First-principles data

r²SCAN predicts that V$_{\mathrm{Mo}}^{0}$ (next to 6 S) in Mo$_{3}$S$_{3}$Se$_{2}$Te (space group P3m1, #156) (simulation box of 36 atoms) (remark: doubtful: the moment doesn't fit the electron count, so bands are partly filled on this k-mesh) has a net spin magnetic moment per cell of 2.982 μB and a highest spin magnetic moment among all atomic sites of 0.272 μB.

r²SCAN predicts that MnCo$_{4}$Ni$_{2}$ (space group Cm, #8) has a calculated band gap of 0.00 eV.

HSE06 predicts that the (100) surface of K2CN2 (space group C2/m) (10.9 Å film) has an electron affinity of 1.04 eV.

r2SCAN+rVV10 gives LuTaO$_{4}$(001) surface (space group C2/m, #12) (13.4 Å thin film) a surface energy of 1.43 J/m^2.

HISS predicts that LiMnIrO$_{6}$(11$\bar{2}$0) surface (space group P312, #149) (10.0 Å thin film) has a net magnetic moment μ of 0.44 Bohr magnetons per atom.

optB88-vdW predicts that ZnTe (space group P4/nmm, #129) has an elastic modulus C$_{11}$ of 66.33 GPa, an elastic modulus C$_{12}$ of 6.94 GPa, an elastic modulus C$_{13}$ of 11.52 GPa, an elastic modulus C$_{33}$ of 16.99 GPa and an elastic modulus C$_{44}$ of -1.37 GPa.

DD-RSH-CAM gives K3TaSe2Po2 (space group Fmm2) a calculated largest E$_{g}$ near the Fermi energy of 2.567 eV and a calculated electronic gap between occupied and empty levels of 2.567 eV.

r²SCAN gives K2NiF4-type K$_{2}$CoF$_{4}$(001) surface (space group I4/mmm, #139) (19.6 Å thin film) a net magnetic moment μ of 0.43 Bohr magnetons per atom.